DFT results

Within transition-state theory on r²SCAN+rVV10, the reaction MoO2Cl2 → MoOCl2* + O* on W(110) with a (2×1) array of threefold-coordinated O adatoms at a coverage of 0.5 ML (1.13 nm² surface unit cell, gas-phase pressure of 10 Pa) (remark: this method missed its lab check on sticking probabilities; a bond of the adsorbed molecule is much longer than in the gas; a higher saddle may lie on the way; a structure isn't fully relaxed; the path was followed in a higher electronic state; the product can fall back, so it assumes a further step that takes 1 s; with estimated vibrations) is found to have a log10(net TOF / s⁻¹) at 150 °C, without competing reactions of 2.8, a log10(net TOF / s⁻¹) at 250 °C, without competing reactions of 2.3, a log10(net TOF / s⁻¹) at 350 °C, without competing reactions of 2.1 and a log10(net TOF / s⁻¹) at 450 °C, without competing reactions of 1.9.
Within transition-state theory on r²SCAN+rVV10, the reaction O-H* + Ru(EtCp)2 → O-Ru(EtCp)* + EtCpH (Ru(EtCp)2 = bis(ethylcyclopentadienyl)ruthenium) at a full inhibitor layer of (3-aminopropyl)triethoxysilane (bound by APTES + H* → SiC7H18NO2* + C2H6O; 1.4 per nm²), less one molecule per cell, on a-SiO<sub>2</sub> (4.1 OH/nm²) (1.45 nm² surface unit cell, gas-phase pressure of 10 Pa) (remark: not checked against measurements; one patch of a glass that a learned potential made; the slab has a lower form; with estimated vibrations) is found to have a log10(net TOF / s⁻¹) at 150 °C, without competing reactions of -18.9, a log10(net TOF / s⁻¹) at 250 °C, without competing reactions of -15.8 and a log10(net TOF / s⁻¹) at 350 °C, without competing reactions of -13.8.
Within transition-state theory on rev-vdW-DF2//r²SCAN+rVV10, the reaction C2H5O* + H2 → EtOH + H* at a full inhibitor layer of ethanol (bound by EtOH + OH* → C2H5O* + H2O; 4.7 per nm²) on a-Ta<sub>2</sub>O<sub>5</sub> (4.7 OH/nm²) (1.27 nm² surface unit cell, gas-phase pressure of 10 Pa) (remark: r2SCAN+rVV10 missed its lab check on layers' densities and losses; a higher saddle may lie on the way; an unconfirmed saddle; one patch of a glass that a learned potential made; the loss may only thin the layer; the slab has a lower form; with estimated vibrations) is found to have a log10(net TOF / s⁻¹) at 150 °C, without competing reactions of -14.7, a log10(net TOF / s⁻¹) at 250 °C, without competing reactions of -10.6, a log10(net TOF / s⁻¹) at 350 °C, without competing reactions of -7.9 and a log10(net TOF / s⁻¹) at 450 °C, without competing reactions of -6.2.
Within transition-state theory on HSE06-D3(BJ)//r²SCAN+rVV10, the reaction [C4H9S]* + MoO2Cl2 → Cl* + [C4H9S]MoO2Cl at a full inhibitor layer of butanethiol (bound by BuSH + OH* → C4H9S* + H2O; 3.8 per nm²) on hydroxylated monoclinic HfO<sub>2</sub>(-111) surface with 2.3 terminal and 2.3 bridging OH groups per nm² (1.31 nm² surface unit cell, gas-phase pressure of 10 Pa) (remark: not checked against measurements; a higher saddle may lie on the way; in the adsorbed product the ligand only bridges to the surface; no saddle was found; the products lie above the transition state; with estimated vibrations) is found to have a log10(net TOF / s⁻¹) at 250 °C, without competing reactions of 1.3, a log10(net TOF / s⁻¹) at 400 °C, without competing reactions of 2.3 and a log10(net TOF / s⁻¹) at 550 °C, without competing reactions of 2.9.
The reaction MoO2(acac)* + H2 → MoHO(OH)(acac)* on amorphous MoO3 with 4.1 OH per nm² (a model of molybdenum's native oxide), carrying the product of O-H* + MoO2(acac)2 → O-MoO2(acac)* + Hacac (1.46 nm² cell, gas at 10 Pa) was studied in transition-state theory on ωB97M-V//r²SCAN+rVV10 (remark: not checked against measurements; a structure isn't fully relaxed; one patch of a glass that a learned potential made; the precursor's own reaction is doubtful; the product can fall back, so it assumes a further step that takes 1 s; with estimated vibrations), where its log10(net TOF / s⁻¹) at 150 °C, without competing reactions equals -18.9, its log10(net TOF / s⁻¹) at 250 °C, without competing reactions equals -15.6, its log10(net TOF / s⁻¹) at 350 °C, without competing reactions equals -14.7 and its log10(net TOF / s⁻¹) at 450 °C, without competing reactions equals -14.1.
The reaction HfI4 → HfI3* + I* at a full inhibitor layer of 3-hexyne (bound by hexyne → C6H9* + ½ H2; 3.2 per nm²), less one molecule per cell, on bare Ru(0001) surface (1.57 nm² surface unit cell, gas-phase pressure of 10 Pa) was studied in transition-state theory on r²SCAN+rVV10 (remark: not checked against measurements; from a constrained structure, not a true saddle; other bonds change too; the inhibitors move aside, over an unknown barrier; the rate leaves out the wait in a deeper state, so may be far too fast; the top may be a constrained point on the way into the layer; with estimated vibrations), where its log10(net TOF / s⁻¹) at 150 °C, without competing reactions equals 0.4, its log10(net TOF / s⁻¹) at 250 °C, without competing reactions equals 0.0 and its log10(net TOF / s⁻¹) at 350 °C, without competing reactions equals -0.2.
Within transition-state theory on HSE06-D3(BJ)//r²SCAN+rVV10, the reaction O-[C3H9Si]* + MoCl5 → O-MoCl4* + [C3H9Si]Cl at a full inhibitor layer of (dimethylamino)trimethylsilane (bound by SiMe3(NMe2) + H* → SiC3H9* + C2H7N; 3.3 per nm²), less one molecule per cell, on Si<sub>0.5</sub>Ge<sub>0.5</sub>(100) whose mixed Si-Ge dimers bear OH on Si and H on Ge, on alternating sides of the row (1.22 nm² surface unit cell, gas-phase pressure of 10 Pa) (remark: not checked against measurements; an electron may have moved between the precursor and the surface; its electronic state is in doubt; one random arrangement of the alloy; with estimated vibrations) is found to have a log10(net TOF / s⁻¹) at 250 °C, without competing reactions of -12.6, a log10(net TOF / s⁻¹) at 400 °C, without competing reactions of -10.0 and a log10(net TOF / s⁻¹) at 550 °C, without competing reactions of -8.3.
Within transition-state theory on r²SCAN+rVV10, the reaction [C4H9S]* + MoO2Cl2 → Cl* + [C4H9S]MoO2Cl at a full inhibitor layer of butanethiol (bound by BuSH → C4H9S* + ½ H2; 7.0 per nm²) on bare Rh(111) surface (0.99 nm² surface unit cell, gas-phase pressure of 10 Pa) (remark: not checked against measurements; a lower path may exist; an inhibitor lifts off the surface, over an unknown barrier; from a constrained structure, not a true saddle; includes a rearrangement of the surface; r2SCAN+rVV10's magnetism here may be an artefact; the final products' energy is unknown; with estimated vibrations) is found to have a log10(net TOF / s⁻¹) at 250 °C, without competing reactions of -43.5, a log10(net TOF / s⁻¹) at 400 °C, without competing reactions of -33.8 and a log10(net TOF / s⁻¹) at 550 °C, without competing reactions of -27.6.
Within transition-state theory on r²SCAN+rVV10, the reaction [C6H5N]H* + MoO2(acac)2 → [C6H5N]MoO2(acac)* + Hacac (MoO2(acac)2 = bis(acetylacetonato)dioxomolybdenum) at a full inhibitor layer of aniline (bound by aniline + OH* → C6H6N* + H2O; 4.5 per nm²), less one molecule per cell, on a-Al<sub>2</sub>O<sub>3</sub> (7.2 OH/nm²) (1.11 nm² surface unit cell, gas-phase pressure of 10 Pa) (remark: not checked against measurements; crowded by its periodic images; one patch of a glass that a learned potential made; the slab has a lower form; with estimated vibrations) is found to have a log10(net TOF / s⁻¹) at 150 °C, without competing reactions of -12.6, a log10(net TOF / s⁻¹) at 250 °C, without competing reactions of -11.1 and a log10(net TOF / s⁻¹) at 350 °C, without competing reactions of -10.0.
The reaction Ru(tmm)(CO)3 → Ru(tmm)(CO)2* + CO* (Ru(tmm)(CO)3 = tricarbonyl(trimethylenemethane)ruthenium) at a full inhibitor layer of aniline (bound by aniline → C6H6N* + ½ H2; 5.4 per nm²), less one molecule per cell, on bare Cu(111) surface (1.48 nm² surface unit cell, gas-phase pressure of 10 Pa) was studied in transition-state theory on optB88-vdW//r²SCAN+rVV10 (remark: not checked against measurements; a surface atom is drawn up, over an unknown barrier; from a constrained structure, not a true saddle; the final products' energy is unknown; with estimated vibrations), where its log10(net TOF / s⁻¹) at 150 °C, without competing reactions equals -30.1, its log10(net TOF / s⁻¹) at 250 °C, without competing reactions equals -24.5 and its log10(net TOF / s⁻¹) at 350 °C, without competing reactions equals -20.7.
The reaction NH2* + OctPO3H2 → C8H18O3P* + NH3 (OctPO3H2 = octylphosphonic acid) on amorphous Si<sub>3</sub>N<sub>4</sub> film surface with NH<sub>2</sub> and NH site densities of 4.3 and 4.3 nm⁻², respectively (2.33 nm² surface unit cell, gas-phase pressure of 10 Pa) was studied in transition-state theory on r²SCAN+rVV10 (remark: this method missed its lab check on sticking probabilities; its edge-sharing tetrahedra may be unusually reactive; one patch of a glass that a learned potential made; other bonds change too; the slab has a lower form), where its log10(net TOF / s⁻¹) at 150 °C, without competing reactions equals 3.0, its log10(net TOF / s⁻¹) at 250 °C, without competing reactions equals 4.0, its log10(net TOF / s⁻¹) at 350 °C, without competing reactions equals 3.2 and its log10(net TOF / s⁻¹) at 450 °C, without competing reactions equals 1.9.
Within transition-state theory on r²SCAN+rVV10, the reaction C5H13O2Si* + H2O → C5H14O3Si + H* at a full inhibitor layer of trimethoxy(propyl)silane (bound by Si(nPr)(OMe)3 + H* → SiC5H13O2* + CH4O; 1.8 per nm²) on TiN(111), with a full layer of O in the places of the next N, and H on one O in three (1.62 nm² cell, gas at 10 Pa) (remark: this method missed its lab check on layers' densities and losses; other bonds change too; with estimated vibrations) is found to have a log10(net TOF / s⁻¹) at 150 °C, without competing reactions of -22.7, a log10(net TOF / s⁻¹) at 250 °C, without competing reactions of -18.2, a log10(net TOF / s⁻¹) at 350 °C, without competing reactions of -15.2 and a log10(net TOF / s⁻¹) at 450 °C, without competing reactions of -12.9.
Within transition-state theory on HSE06-D3(BJ)//r²SCAN+rVV10, the reaction MoCl5 → MoCl4* + Cl* at a full inhibitor layer of (dimethylamino)trimethylsilane (bound by SiMe3(NMe2) + H* → SiC3H9* + C2H7N; 2.8 per nm²) on hydroxylated wz-ZnO(0001) slab with a bridging OH surface density of 5.6 nm⁻² (1.44 nm² surface unit cell, gas-phase pressure of 10 Pa) (remark: not checked against measurements; from a constrained structure, not a true saddle; in the adsorbed product the ligand only bridges to the surface; its electronic state is in doubt; the polar slab has an unscreened field; the product can fall back, so it assumes a further step that takes 1 s; the top may be a constrained point on the way into the layer; with estimated vibrations) is found to have a log10(net TOF / s⁻¹) at 250 °C, without competing reactions of -9.3, a log10(net TOF / s⁻¹) at 400 °C, without competing reactions of -10.5 and a log10(net TOF / s⁻¹) at 550 °C, without competing reactions of -11.2.
The reaction Si(OH)(OtBu)3 → Si(OtBu)3* + OH* (Si(OH)(OtBu)3 = tris(tert-butoxy)(hydroxy)silane) at a full inhibitor layer of butanethiol (bound by BuSH → C4H9S* + ½ H2; 5.9 per nm²) on bare Mo(110) (1.54 nm² cell, gas at 10 Pa) was studied in transition-state theory on rev-vdW-DF2//r²SCAN+rVV10 (remark: not checked against measurements; a structure isn't fully relaxed; a surface atom is drawn up, over an unknown barrier; from a constrained structure, not a true saddle; the final products' energy is unknown; with estimated vibrations), where its log10(net TOF / s⁻¹) at 150 °C, without competing reactions equals -107.7, its log10(net TOF / s⁻¹) at 250 °C, without competing reactions equals -87.8 and its log10(net TOF / s⁻¹) at 350 °C, without competing reactions equals -74.3.
The reaction O-H* + Hf(NO3)4 → O-Hf(NO3)3* + HNO3 on wurtzite CoO(0001) with 5.7 bridging OH per nm² (a model of native cobalt oxide) (1.40 nm² surface unit cell, gas-phase pressure of 10 Pa) was studied in transition-state theory on HSE06-D3(BJ)//r²SCAN+rVV10 (remark: r2SCAN+rVV10 missed its lab check on sticking probabilities; a lower path may exist; includes a rearrangement of the surface; the adsorbed molecule has a nearly broken bond; with estimated vibrations), where its log10(net TOF / s⁻¹) at 150 °C, without competing reactions equals -6.0, its log10(net TOF / s⁻¹) at 250 °C, without competing reactions equals -2.7, its log10(net TOF / s⁻¹) at 350 °C, without competing reactions equals -0.5 and its log10(net TOF / s⁻¹) at 450 °C, without competing reactions equals 1.1.
Within transition-state theory on r²SCAN+rVV10, the reaction [C5H5N]* + Ru(tmm)(CO)3 → [C5H5N]Ru(tmm)(CO)2* + CO (Ru(tmm)(CO)3 = tricarbonyl(trimethylenemethane)ruthenium) at a full inhibitor layer of pyridine (bound by pyridine → pyridine*; 1.9 per nm²) on disordered RuO2 layer on Ru(0001), with 3.8 OH per nm² (a model of ruthenium's native oxide) (1.57 nm² cell, gas at 10 Pa) (remark: not checked against measurements; an upper limit; from a constrained structure, not a true saddle; one patch of a glass that a learned potential made; other bonds change too; the final products' energy is unknown; the reference layer relaxed to a lower form; the true top may be higher; with estimated vibrations) is found to have a log10(net TOF / s⁻¹) at 150 °C, without competing reactions of -23.4, a log10(net TOF / s⁻¹) at 250 °C, without competing reactions of -19.2 and a log10(net TOF / s⁻¹) at 350 °C, without competing reactions of -16.3.
Within transition-state theory on r²SCAN+rVV10, the reaction N-H* + MoCl5 → N-MoCl4* + HCl at a full inhibitor layer of butanethiol (bound by BuSH + NH2* → C4H9S* + NH3; 3.4 per nm²), less one molecule per cell, on Si(100)-2×1 fully covered by H–Si–Si–NH<sub>2</sub> dimers with the same orientation along the row (1.18 nm² surface unit cell, gas-phase pressure of 10 Pa) (remark: not checked against measurements; from a constrained structure, not a true saddle; the products lie above the transition state; with estimated vibrations) is found to have a log10(net TOF / s⁻¹) at 250 °C, without competing reactions of 0.7, a log10(net TOF / s⁻¹) at 400 °C, without competing reactions of 0.1 and a log10(net TOF / s⁻¹) at 550 °C, without competing reactions of -0.3.
The reaction Hf(NEtMe)4 → C12H31HfN4* + H* (by C-H scission; Hf(NEtMe)4 = tetrakis(ethylmethylamido)hafnium) on bare TiC(100) surface (1.21 nm² surface unit cell, gas-phase pressure of 10 Pa) was studied in transition-state theory on r²SCAN+rVV10 (remark: this method missed its lab check on sticking probabilities; crowded by its periodic images; the product can fall back, so it assumes a further step that takes 1 s), where its log10(net TOF / s⁻¹) at 150 °C, without competing reactions equals -1.4, its log10(net TOF / s⁻¹) at 250 °C, without competing reactions equals -0.8, its log10(net TOF / s⁻¹) at 350 °C, without competing reactions equals -2.1 and its log10(net TOF / s⁻¹) at 450 °C, without competing reactions equals -4.4.
Within transition-state theory on ωB97M-V//r²SCAN+rVV10, the reaction O-[C5H13O2Si]* + HfCl4 → O-HfCl3* + [C5H13O2Si]Cl* at a full inhibitor layer of trimethoxy(propyl)silane (bound by Si(nPr)(OMe)3 + H* → SiC5H13O2* + CH4O; 2.0 per nm²) on amorphous TiO2 with 4.1 OH per nm² (1.46 nm² cell, gas at 10 Pa) (remark: not checked against measurements; from a constrained structure, not a true saddle; one patch of a glass that a learned potential made; the product can fall back, so it assumes a further step that takes 1 s; the top may be a constrained point on the way into the layer; with estimated vibrations) is found to have a log10(net TOF / s⁻¹) at 350 °C, without competing reactions of -8.5.
Within transition-state theory on optB88-vdW//r²SCAN+rVV10, the reaction C5H13O2Si* + H* → C3H8 + C2H6O2Si* at a full inhibitor layer of trimethoxy(propyl)silane (bound by Si(nPr)(OMe)3 + H* → SiC5H13O2* + CH4O; 2.0 per nm²) on amorphous WO<sub>3</sub>, OH coverage 4.1 nm⁻² (native WOx model) (simulation cell cross-section 1.46 nm²) (remark: r2SCAN+rVV10 missed its lab check on layers' densities and losses; a higher saddle may lie on the way; a lower path may exist; a structure isn't fully relaxed; one patch of a glass that a learned potential made; with estimated vibrations) is found to have a log10(net TOF / s⁻¹) at 150 °C, without competing reactions of -11.2, a log10(net TOF / s⁻¹) at 250 °C, without competing reactions of -6.7, a log10(net TOF / s⁻¹) at 350 °C, without competing reactions of -3.7 and a log10(net TOF / s⁻¹) at 450 °C, without competing reactions of -1.5.